First-principles data

According to HSEsol, orthorhombic TaNb3Mo4 in Pmm2, No. 25 has a N(E) within ~0.2 eV of E_F of 0.758 states/eV per atom.

At the HSEsol level, NiBi2 in C2/m shows a N(E) within ~0.2 eV of E_F of 0.359 states/eV per atom.

At the AM05 level, tetragonal LaAuZn2Sn in I4mm, No. 107 shows a N(E) within ~0.2 eV of E_F of 0.415 states/eV per atom.

According to HSE06 hybrid DFT, Zr5Te in Cmmm (at 8 GPa) has a N(E) within ~0.2 eV of E_F of 0.907 states/eV per atom.

According to DFT-LDA, cubic SnY3C in Pm-3m, No. 221 has a N(E) within ~0.2 eV of E_F of 0.445 states/eV per atom.

According to TM, cubic ScCu2Zn in Fm-3m, No. 225 has a N(E) within ~0.2 eV of E_F of 0.588 states/eV per atom and an avg. Fermi velocity v_F of 4.980 10⁵ m/s.

At the r2SCAN meta-GGA level, face-centered cubic palladium (-0.8% biaxial strain in the (110) plane) shows a N(E) within ~0.2 eV of E_F of 2.136 states/eV per atom, an avg. Fermi velocity v_F of 2.938 10⁵ m/s, a Drude plasma energy ħω_p averaged over directions of 7.348 eV, a product of resistivity and electron mean free path, averaged over directions of 4.414 10⁻¹⁶ Ω m², a ΔE vs. the undeformed cell of 1.198 meV per atom and an average in-plane stress (σ_xx + σ_yy)/2 (tensile > 0) of -1.713 GPa. Measurements on unstrained Pd (Fm-3m) find a plasma energy of 5.5 eV.

At the SCAN level, tetragonal Sc3ZrSn2 in P-4m2, No. 115 shows a N(E) within ~0.2 eV of E_F of 0.774 states/eV per atom.

At the HSE06+D3(BJ) level, 1T-titanium(IV) selenide in P-3m1, No. 164 (+2.4% uniaxial strain along [1-100], other dimensions held) shows a N(E) within ~0.2 eV of E_F of 0.077 states/eV per atom.

At the r2SCAN meta-GGA level, tetragonal VMnGa in I4mm, No. 107 (on the lattice of VMnAl) shows a N(E) within ~0.2 eV of E_F of 0.965 states/eV per atom and an avg. Fermi velocity v_F of 2.374 10⁵ m/s.

At the DFT-LDA level, monoclinic Cu4ZnAl in C2/m, No. 12 (+0.75% biaxial strain in the (100) plane) shows a N(E) within ~0.2 eV of E_F of 0.269 states/eV per atom.

According to r2SCAN meta-GGA, tetragonal Pt2AgIn in P4/mmm, No. 123 has a N(E) within ~0.2 eV of E_F of 0.239 states/eV per atom and an avg. Fermi velocity v_F of 6.263 10⁵ m/s.